Calculated properties

| Compound | Symmetry | Method | Result |
|---|---|---|---|
| Mg2Zn2Ga7 | C2/m | DFT (r2SCAN) | elastic constant (C11) 120 GPa; elastic constant (C12) 34.5 GPa; elastic constant (C13) 39.7 GPa; elastic constant (C22) 116 GPa; elastic constant (C23) 32.8 GPa; elastic constant (C33) 75.1 GPa |
| MnIr2Al4 | R-3m, #166 | DFT (r2SCAN) | elastic constant (C11) 310 GPa; elastic constant (C12) 129 GPa; elastic constant (C13) 85.3 GPa; elastic constant (C33) 298 GPa; elastic constant (C44) 72.9 GPa; elastic constant (C14) -14.0 GPa |
| FeW3(PO4)6 | P1, #1 | r²SCAN+U | elastic constant (C44) 56.4 GPa; elastic constant (C55) 51.4 GPa; elastic constant (C66) 49.2 GPa; elastic constant (C14) -14.7 GPa; elastic constant (C15) 10.3 GPa; elastic constant (C16) -1.8 GPa |
| β-TaON | P21/c, #14 | DFT (r2SCAN) | elastic constant (C46) -3.1 GPa |
| Ca2CrNb2O8 | P-1, #2 | r²SCAN+U | elastic constant (C24) -20.6 GPa; elastic constant (C25) -6.7 GPa; elastic constant (C26) 17.5 GPa; elastic constant (C34) -10.9 GPa; elastic constant (C35) 25.9 GPa; elastic constant (C36) 10.1 GPa |
| NiSc2B4O10 | P21/c, #14 | r²SCAN+U | elastic constant (C11) 396 GPa; elastic constant (C12) 104 GPa; elastic constant (C13) 104 GPa; elastic constant (C22) 364 GPa; elastic constant (C23) 133 GPa; elastic constant (C33) 462 GPa |
| LaMgRu | Cmce, #64 | DFT (r2SCAN) | elastic constant (C44) 30.5 GPa; elastic constant (C55) 33.3 GPa; elastic constant (C66) 28.0 GPa |
| Y3Ru2Ge | P4/mmm, #123 | DFT (r2SCAN) | elastic constant (C11) 175 GPa; elastic constant (C12) 74.3 GPa; elastic constant (C13) 74.2 GPa; elastic constant (C33) 144 GPa; elastic constant (C44) 44.8 GPa; elastic constant (C66) 46.6 GPa |
| Ca2ScZrAs4 | P2/m, #10 | DFT (r2SCAN) | elastic constant (C11) 121 GPa; elastic constant (C12) 39.0 GPa; elastic constant (C13) 53.2 GPa; elastic constant (C22) 122 GPa; elastic constant (C23) 53.4 GPa; elastic constant (C33) 112 GPa |
| C6H6N2OS2 | P21, #4 | r²SCAN+rVV10 | elastic constant (C44) 4.3 GPa; elastic constant (C55) 5.4 GPa; elastic constant (C66) 9.4 GPa; elastic constant (C15) -3.9 GPa; elastic constant (C25) 1.5 GPa; elastic constant (C35) -1.3 GPa |
| TaMoPt6 | Pmm2, #25 | DFT (r2SCAN) | elastic constant (C44) 120 GPa; elastic constant (C55) 89.5 GPa; elastic constant (C66) 61.7 GPa |
| YAg3P2S8 | C2/c, #15 | DFT (r2SCAN) | elastic constant (C44) 16.8 GPa; elastic constant (C55) 15.8 GPa; elastic constant (C66) 10.2 GPa; elastic constant (C15) -2.0 GPa; elastic constant (C25) -4.9 GPa; elastic constant (C35) 0.6 GPa |
| Co2Al2Si | P-3m1, #164 | DFT (r2SCAN) | elastic constant (C11) 312 GPa; elastic constant (C12) 137 GPa; elastic constant (C13) 90.3 GPa; elastic constant (C33) 322 GPa; elastic constant (C44) 119 GPa; elastic constant (C14) -10.8 GPa |
| CuSeO4 | C2221, #20 | DFT (r2SCAN) | elastic constant (C11) 29.6 GPa; elastic constant (C12) 22.6 GPa; elastic constant (C13) 15.0 GPa; elastic constant (C22) 61.2 GPa; elastic constant (C23) 15.4 GPa; elastic constant (C33) 58.8 GPa |
| Ba2ZnAs2 | Cmc21, #36 | r²SCAN+rVV10 | elastic constant (C11) 91.7 GPa; elastic constant (C12) 25.2 GPa; elastic constant (C13) 20.4 GPa; elastic constant (C22) 47.6 GPa; elastic constant (C23) 28.1 GPa; elastic constant (C33) 46.1 GPa |
| Ca2LaTaO6 | R-3 | DFT (r2SCAN) | elastic constant (C11) 250 GPa; elastic constant (C12) 115 GPa; elastic constant (C13) 74.5 GPa; elastic constant (C33) 199 GPa; elastic constant (C44) 59.3 GPa; elastic constant (C14) -7.5 GPa |
| C12H13N3O4 | Cc, #9 | r²SCAN+rVV10 | elastic constant (C44) 9.3 GPa; elastic constant (C55) 1.3 GPa; elastic constant (C66) 3.4 GPa; elastic constant (C15) 0.9 GPa; elastic constant (C25) -0.3 GPa; elastic constant (C35) 0.5 GPa |
| LiMo6Cl13 | P-1, #2 | r²SCAN+U | elastic constant (C24) -0.4 GPa; elastic constant (C25) 1.3 GPa; elastic constant (C26) -2.8 GPa; elastic constant (C34) 7.7 GPa; elastic constant (C35) -6.3 GPa; elastic constant (C36) -2.9 GPa |
| RbTh2(PO4)3 | C2/c, #15 | DFT (r2SCAN) | elastic constant (C44) 47.3 GPa; elastic constant (C55) 51.4 GPa; elastic constant (C66) 32.3 GPa; elastic constant (C15) 2.7 GPa; elastic constant (C25) 7.3 GPa; elastic constant (C35) 0.2 GPa |
| Li2B6O9F2 | Cc, #9 | DFT (r2SCAN) | elastic constant (C11) 68.4 GPa; elastic constant (C12) 54.7 GPa; elastic constant (C13) 25.7 GPa; elastic constant (C22) 78.9 GPa; elastic constant (C23) 20.1 GPa; elastic constant (C33) 80.8 GPa |
| YbPd2Al3 | P6/mmm, #191 | DFT (r2SCAN) | elastic constant (C11) 179 GPa; elastic constant (C12) 71.3 GPa; elastic constant (C13) 77.4 GPa; elastic constant (C33) 207 GPa; elastic constant (C44) 59.8 GPa |
| La6N5F | C2/m, #12 | DFT (r2SCAN) | elastic constant (C11) 196 GPa; elastic constant (C12) 73.3 GPa; elastic constant (C13) 78.4 GPa; elastic constant (C22) 200 GPa; elastic constant (C23) 78.8 GPa; elastic constant (C33) 199 GPa |
| Sc2RhZn | Pmma, #51 | DFT (r2SCAN) | elastic constant (C11) 171 GPa; elastic constant (C12) 84.0 GPa; elastic constant (C13) 58.3 GPa; elastic constant (C22) 152 GPa; elastic constant (C23) 89.5 GPa; elastic constant (C33) 190 GPa |
| Co3Pt7 | C2/m, #12 | DFT (r2SCAN) | elastic constant (C11) 368 GPa; elastic constant (C12) 207 GPa; elastic constant (C13) 148 GPa; elastic constant (C22) 332 GPa; elastic constant (C23) 192 GPa; elastic constant (C33) 375 GPa |